Within RPBE, silicon(IV) oxide [P41212, #92] (tetragonal α-cristobalite, [010] shear on (001) planes, relaxed in all other stresses) (remark: the same calculation in r2SCAN missed its lab check; the functionals may not fail in the same way; the crystal gives way abruptly) is found to have an ideal shear strength (ISS) taken as the first peak in true stress of 1.95 GPa.
Within PBEsol, aluminium nitride [F-43m, #216] (pure shear stress on the (111) plane in the [11-2] direction) (remark: the same calculation in r2SCAN missed its lab check) is found to have an ideal shear strength (ISS) taken as the first peak in true stress of 10.5 GPa.
Within PBEsol, cobalt metal [P63/mmc, #194] (pure shear stress on the (10-10) plane in the [0001] direction) (remark: this method missed its lab check) is found to have an ideal shear strength (ISS) taken as the first peak in true stress of 8.46 GPa and a theoretical strength as a fraction of the shear modulus (τth/μ) of 0.075.
An ordered alloy formed by replacing 1 out of every 8 P atoms with Sb in indium monophosphide [F-43m, #216] (F-43m In8P7Sb cell, zero net charge, (111)[11-2] shear deformation with all other strains free to relax) was studied in HSE06 on r²SCAN geometries (remark: not checked against measurements; a rough estimate, from a coarse k-mesh; earlier instabilities weren't tested), where its τ_ideal (est. at r2SCAN γ_peak) equals 4.64 GPa.
Within PBEsol, osmium [P63/mmc, #194] (pure shear stress on the (0001) plane in the [2-1-10] direction) (remark: the same calculation in r2SCAN missed its lab check; in r2SCAN an instability sets in before the peak) is found to have an ideal shear strength (ISS) taken as the first peak in true stress of 27.6 GPa.
aluminum monophosphide [F-43m, #216] (pure shear stress on the (111) plane in the [1-10] direction) was studied in RPBE (remark: the same calculation in r2SCAN missed its lab check), where its ideal shear strength (ISS) taken as the first peak in true stress equals 7.73 GPa.
CuI [F-43m] (in shear on (111) along [-1-12], other stresses relaxed) was studied in r2SCAN (remark: this method missed its lab check), where its ideal shear strength (ISS) taken as the first peak in true stress equals 4.15 GPa and its theoretical strength as a fraction of the shear modulus (τth/μ) equals 0.361.
Within RPBE, magnesium difluoride [P42/mnm, #136] (rutile type, shear system (010)[001], other stress components held at zero) (remark: the same calculation in r2SCAN missed its lab check) is found to have an ideal shear strength (ISS) taken as the first peak in true stress of 11.2 GPa.
niobium trialuminide [I4/mmm, #139] (D0₂₂-type, [110] shear on (001), only the resolved shear stress nonzero) was studied in RPBE (remark: the same calculation in r2SCAN missed its lab check; in r2SCAN an instability sets in before the peak), where its ideal shear strength (ISS) taken as the first peak in true stress equals 15.9 GPa.